Calculated properties

reaction Si2H6* → 2 SiH3* on Co/Si-terminated CoSi(100) precovered with 0.6 iPr-dad per nm², 1.56 nm² cell, iPr-dad: 1,4-diisopropyl-1,4-diazabutadiene
functional: rev-vdW-DF2
r‡(Si–Si), breaking bond: 3.40 Å
TS imaginary mode frequency with a frozen slab (absolute value): 158 cm^-1
q_ads(TS), net Bader charge: 0.09 e
E_ZPE(TS) − E_ZPE(IS): 0.01 eV